## BaSr3S4 (P4/mmm), (110) surface, 9.1 Å film
r2SCAN results
VBM depth below vacuum: 4.51 eV

## tetragonal Ba₄Na₄SeS₃F₄ (I4mm)
PBEsol results
average volume per atom: 22.3 Å³ per atom

## NiAs-type TiSe (P63/mmc), Ca substituting for Ti, 1 in 18
r2SCAN results
length of lattice vector a: 3.489 Å
lattice parameter c: 6.727 Å
avg. dopant–NN distance (6 neighbors): 2.744 Å
ΔV/V (per-atom volumes): 3.333 %

## hexagonal La₃IrNi₂Sn₃ (P6̄2m)
PBEsol results
frequency of the lowest Γ-point optical mode (negative values denote imaginary frequencies): 81.07 cm⁻¹

## monoclinic SbSeO (C2), 2D sheet, 4 layers thick
HSE06+D3(BJ) results
calculated minimum vertical band gap: 1.876 eV

## CdI2-type SiS2 (P-3m1), V substituting for Si, 1 in 9
DD-r²SCANH results
net spin magnetisation per cell: 1 μ_B
maximum site-projected spin moment: 1.141 μ_B

## Zr5SnSb2 (C2/c), neutral Zr vacancy (site 1 of 3), 32-atom cell, from the pure elements
PET-MAD-S 1.6 (machine-learned potential) results
formation enthalpy: 2.14 eV

## MgTl2SiTe4 (I-42m), (100) surface, 8.3 Å film
r²SCAN+SOC results
VBM depth below vacuum: 5.60 eV

## tetragonal ScZn₂Ga (P4/mmm), Ge-on-Ga substitution (GeGa), 12.5% Ge-doped
r2SCAN results
density of states within about 0.4 eV of the Fermi energy: 0.470 states/eV per atom

## monoclinic InRhBr₆ (C2)
MACE-MPA-0+D3(BJ) (machine-learned potential) results
formation enthalpy: -0.94 eV/atom

## β-molybdenum diboride (R3̄m)
r²SCAN+rVV10 results
density of states within about 0.4 eV of the Fermi energy: 0.283 states/eV per atom

## Co3Ni (P63/mmc)
HSE06 results
calculated electronic band gap: 0.00 eV